According to DFT (PBEsol), the band of the skeletal bend at C bonded to three C and Ru (mixed with the C-C stretch of CH3 bonded to C; the highest in wavenumber of 4 such; one mode per cell) at the reacting site after the step O-H* + Ru(EtCp)(dmpd) → O-Ru(dmpd)* + EtCpH (dmpd = 2,4-dimethylpentadienyl) on SiO2(101) (α-cristobalite, 4.9 single silanols/nm²) (A_cell = 1.6 nm²) (remark: not checked against measurements; the product may have lower forms) has an IR intensity per cell with the field normal to the surface of 4.6 km/mol.
According to rev-vdW-DF2, the band of the up-and-down vibration of H bonded to three Mo (mixed with the in-plane vibration of H bonded to three Mo; the lower in wavenumber of 2 such; one mode per cell) at the reacting site before the step SiH2* → SiH* + H* (earlier: SiH4 dissociates at its bond to H, then the fragment gives H to the face) on bare molybdenum (110) substrate (A_cell = 1.1 nm²) (remark: not checked against measurements) has an IR intensity per cell with the field normal to the surface of 0.0 km/mol.
According to r2SCAN+rVV10, the band of the symmetric C-H stretch of CH2 bonded to two Ir (one mode per cell) at the reacting site after the step Me* → CH2* + H* (earlier: Me is adsorbed alone) on bare Ir(111) (1.0 nm² cell) (remark: not checked against measurements; other bonds also changed, which the equation doesn't show; the product may have lower forms) has an IR intensity per cell with the field normal to the surface of 0.6 km/mol.
According to DFT (PBEsol), the band of the umbrella of CH3 bonded to Si (3 modes per cell) at the reacting site after the step O-H* + SiMe3(NMe2) → O-SiMe3* + HNMe2 on β-phase Si3N4 (0001) surface with areal densities of 6.0 OH/nm² and 6.0 NH/nm² (A_cell = 1.5 nm²) (remark: not checked against measurements; the product may have lower forms; rough, from few k-points) has an IR intensity per cell summed over both in-plane directions of 87 km/mol.
According to rev-vdW-DF2, the band of the Ga-O stretch of O bonded to Ga and Si (mixed with the antisymmetric Si-Cl stretch of Cl bonded to Si; one mode per cell) at the reacting site before the step O-Si(SiCl3)Cl2* + H2O → O-Si(SiCl3)Cl(OH)* + HCl (earlier: Si2Cl6 binds at O-H and loses Cl as HCl; SiCl3 = trichlorosilyl) on amorphous InGaZnO4 surface model (OH coverage = 6.9 nm⁻²) (A_cell = 1.2 nm²) (remark: not checked against measurements; one small patch, and a learned potential made the glass) has an IR intensity per cell with the field normal to the surface of 28 km/mol.
According to rev-vdW-DF2, the band of the Si-H stretch of SiH bonded to three Si (4 modes per cell) at the reacting site before the step Si-H* + Mo(NtBu)2(NMe2)2 → Si-Mo(NtBu)2(NMe2)* + HNMe2 on H–Si(100)(2×1) with one Si–H bond per dimer atom (A_cell = 1.2 nm²) (remark: not checked against measurements) has an IR intensity per cell with the field normal to the surface of 69 km/mol.
At the rev-vdW-DF2 level, the band of the antisymmetric Ti-Cl stretch of Cl bonded to Ru and Ti (one mode per cell) at the reacting site before the step TiCl2* → TiCl* + Cl* (earlier: TiCl4 dissociates at its bond to Cl, then the fragment gives Cl to the face) on bare ruthenium (0001) substrate (A_cell = 1.0 nm²) (remark: not checked against measurements) shows an IR intensity per cell with the field normal to the surface of 0.0 km/mol.
At the r2SCAN+rVV10 level, the band of the symmetric N-C stretch of CH3 bonded to N (one mode per cell) at the reacting site after the step SiMe3(NMe2) → SiMe3* + NMe2* on bare Cu(110) (1.1 nm² cell) (remark: not checked against measurements; the product may have lower forms) shows an IR intensity per cell with the field normal to the surface of 14 km/mol.
At the rev-vdW-DF2 level, the band of the O-H stretch of hydrogen-bonded OH bonded to two Hf (the lower in wavenumber of 2 such; one mode per cell) at the reacting site after the step O-H* + O-HfCl3* → (O)2HfCl2* + HCl (earlier: HfCl4 binds at O-H and loses Cl as HCl) on amorphous HfO2 surface model (OH coverage = 6.7 nm⁻²) (A_cell = 1.2 nm²) (remark: not checked against measurements; one small patch, and a learned potential made the glass; the product may have lower forms) shows an IR intensity per cell with the field normal to the surface of 35 km/mol.
According to r2SCAN+rVV10, the band of the bend of H bonded to two Si (mixed with the bend of SiH bonded to two Ge; the higher in wavenumber of 2 such; one mode per cell) at the reacting site after the step H* + H* → H2(g) (with both atoms from the first of two neighbouring top atoms that aren't dimerised (SiH-H and SiH-H); each site atom also has an outer H) on H-covered Ge(001)-2×1, with its top layer of Si (A_cell = 2.6 nm²) (remark: not checked against measurements; the product may have lower forms) has an IR intensity per cell with the field normal to the surface of 1.8 km/mol.